DFT results

When ScZnCH (R-3m) is calculated with DFT (r2SCAN), the net moment is 0.00 μB/atom.
We ran r2SCAN+rVV10 on PrTm4OsTe4 (Cm) (remark: 4f moments left out; the magnetic order is undecided) and found that its net moment is 0.09 μB/atom.
When Ni2La5As (Pna2_1) is calculated with DFT (r2SCAN), the net moment is 0.00 μB/atom.
When HfY2Si (Cm) is calculated with DFT (r2SCAN), the net moment is 0.00 μB/atom.